Simulation summary

HfSiC2 [P3m1], +0.5% uniaxial strain along [0001]
functional: PET-OMAD-S+D3(BJ) (machine-learned potential)
volume per atom: 12.8 Å³/atom

SiTa [Pnma], -0.5% strain applied along the [001] axis
functional: hybrid DFT (HSE06)
volume per atom: 15.1 Å³/atom

CaSb4Sr [P-1]
functional: HISS
volume per atom: 31.0 Å³/atom

Ag6Ca3In2Sr [Pm]
functional: PET-OMat-S (machine-learned potential)
volume per atom: 25.4 Å³/atom